DFT results

r²SCAN+rVV10 on rev-vdW-DF2 geometries run on clean Ni(111) single-crystal surface, ordered monolayer of the phosphonic acid C11H23O3P (R-PO(OH)2 → RPO3H* + ½ H2, R = undec-10-enyl), coverage 3.85 molecules nm⁻², 1 per surface cell (remark: not checked against measurements) finished: reaction energy per molecule (from the uncoated surface and the gas, negative if favourable) = -2.63 eV, work function of the uncoated surface = 5.00 eV
r²SCAN+rVV10 with HSE06 band edges run on cubic Al4Sb3As (P-43m, #215), arsenic-site fluorine (F(As)), chemically ordered alloy, growth conditions giving the lowest formation energy, Δμ(F) = -5.22 eV, Δμ(As) = -1.22 eV with respect to elemental F and As (remark: not checked against measurements) finished: formation energy with Fermi level at valence band top (charge +2) = 2.08 eV, formation energy with Fermi level at valence band top (charge +1) = 2.65 eV, formation energy with Fermi level at valence band top (charge 0) = 2.92 eV, formation energy with Fermi level at valence band top (charge -1) = 4.22 eV, formation energy with Fermi level at valence band top (charge -2) = 5.41 eV, formation energy with Fermi level in mid gap = 2.92 eV
optB88-vdW//rev-vdW-DF2 run on NiCp(NO) adsorbed on Si-terminated NiSi2(111) precovered with 15.6 Si per nm², lateral cell area: 1.15 nm² (remark: the same calculation in rev-vdW-DF2 missed its lab check on clean surfaces; the surface itself rearranges) finished: adsorption energy (negative if bound) = -1.77 eV, change in adsorption energy from the clean surface (positive if weaker) = -0.06 eV
RPBE on r²SCAN geometries run on tetragonal dititanium nitride (P4_2/mnm, #136), titanium-site lanthanum (La(Ti)), rich limits from the elemental reference phases or the onset of spontaneous vacancy formation, neglecting secondary compound phases (remark: not checked against measurements) finished: solution energy (Ti-rich, La from bulk La) = 4.01 eV, solution energy (N-rich, La from bulk La) = 2.24 eV
PBEsol on r²SCAN geometries run on hexagonal titanium silicon carbide (P6_3/mmc, #194), interstitial iridium atom (Ir(i)) (remark: not checked against measurements) finished: solution energy (against bulk Ir) = 0.36 eV
r²SCAN+rVV10 run on Pca2₁ Hf0.5Zr0.5O2 with La on 12.5% and Mo on 6.25% of the cation sites, zero stress, one Hf13Zr13La4Mo2O64 special quasirandom structure (SQS) finished: mean static permittivity (at fixed strain) = 28.2, static permittivity along the long axis a (at fixed strain) = 21.8, static permittivity along b (at fixed strain) = 31.5, static permittivity along the polar axis c (at fixed strain) = 31.2
rev-vdW-DF2 run on CCHCHC/Rh(100) adsorption system (remark: this method missed its lab check) finished: formation energy (against CH4(g) and H2(g)) = 3.50 eV
r2SCAN run on GaP, substitutional technetium on the gallium site, charge 0, atom: P with 1 Tc at 2.29 Å and 3 Ga at 2.38 Å, 2.3 Å from the defect finished: Bader charge of P (ground state) = -0.67 e, change in the Bader charge of P (from the perfect crystal) = 0.13 e
PBEsol run on amorphous SiO2 with 4.1 OH per nm², band of the Si-O stretch of OH bonded to Si (mixed with the bend of OH bonded to Si; motion of the slab's own bonds; the lower in wavenumber of 2 such; one mode per cell) at the reacting site after the step O-H* + SiCl4 → O-SiCl3* + HCl, 1.5 nm² cell (remark: one small patch, and a learned potential made the glass; another conformer than in r2SCAN+rVV10; the product may have lower forms) finished: mean length of the stretching bonds = 1.638 Å
rev-vdW-DF2 run on subsurface interstitial F under the Si-terminated hexagonal MoSi2(10-11) surface, the most weakly bound atom of an adsorbed layer of 5.6 F atoms/nm² (4 per cell), with the others left on the surface, most stable site 2.15 to 4.3 Å deep (remark: metastable, as a structure with a displaced host atom lies lower) finished: largest displacement of a host atom (in the cell, from all its F atoms together) = 0.77 Å, strain energy of the host lattice (in the cell, from all its F atoms together) = 2.87 eV
optB86b-vdW on r²SCAN geometries run on hexagonal hafnium diboride (P6/mmm, #191), interstitial titanium atom (Ti(i)) (remark: not checked against measurements; may not be converged with the cell's size; it pushes an atom of B off its site) finished: solution energy (against bulk Ti) = 12.01 eV
PBEsol ΔSCF on r²SCAN+rVV10 geometries run on Ru(0001) surface with a 1/4 ML p(2×2) oxygen adlayer in hcp hollow sites, C atom (bonded to 3 H and O) of intact adsorbed Hf(MeCp)2Me(OMe), surface coverage 0.57 nm⁻² (remark: not checked against measurements; at best metastable, as a reacted form is lower) finished: core-level C 1s binding-energy shift (relative to C bonded to 3 H and O in gaseous Hf(MeCp)2Me(OMe), after adding the adsorbate-free surface's work function) = -0.95 eV
r²SCAN on r²SCAN+rVV10 geometries run on Lu on the Al site at the 180° domain boundary on the (10-10) plane in wurtzite AlN, zigzag-type IDB*, defect charge state 0, defect coverage of one per 185 Å² of wall, planar wall displacement (remark: not checked against measurements) finished: barrier for the wall to step through the defect (easier direction) = 5.980 eV, barrier for the wall to step through the defect (harder direction) = 6.098 eV, highest overall climb for the wall to pass the defect (easier direction) = 6.059 eV, highest overall climb for the wall to pass the defect (harder direction) = 6.098 eV, barrier for the same area of wall without the defect = 6.017 eV
rev-vdW-DF2//r²SCAN+rVV10 run on CrF3(01-12) at its fivefold site, reaction Cr(hfac)* + F* + Hhfac(g) → Cr(hfac)2* + HF(g) at a top Cr atom (originally bonded to 5 F), A = 1.27 nm² per surface cell (remark: not checked against measurements; a state may be metastable; its electronic state is in doubt) finished: reaction energy of the ligand's uptake = 0.45 eV
r²SCAN with HSE06 band edges run on ferroelectric lithium tantalate (R3c, #161), interstitial arsenic atom (As(i)), each chemical potential set to the energy per atom of the pure element (remark: a lower state may be missing; an unsure finite-size correction; the guest may have taken a host atom's site; not checked against measurements) finished: formation energy with Fermi level in mid gap = 1.10 eV, most stable charge with Fermi level in mid gap = 5 e
LAK on r²SCAN geometries run on a-GaZnO (Ga:Zn = 5:1), Ga atom (neighbours O at 1.78, 1.85, 1.86 and 1.88 Å; nearest metal Ga at 3.05 Å; 2.3 Å from the defect) at an O vacancy with two H 3.8 and 4.0 Å away (charge +1; as unbonded H and H on metal; the missing O was bonded to 3 Ga; the metals nearest to the vacant site are Ga at 1.7 Å, Ga at 2.1 Å, Ga at 2.5 Å, Ga at 3.0 Å and Ga at 3.4 Å) (remark: a learned potential made the glass; this form is never the stable one in HSE06) finished: net s spin on the atom (in its PAW sphere) = -0.006 electrons, net p spin on the atom (in its PAW sphere) = -0.007 electrons, net d spin on the atom (in its PAW sphere) = 0.006 electrons